Calculations on Al₂CuRh (Pmm2) with DFT-PBEsol yield a lattice constant a of 2.969 Å, a lattice constant b of 5.960 Å and a lattice constant c of 8.829 Å.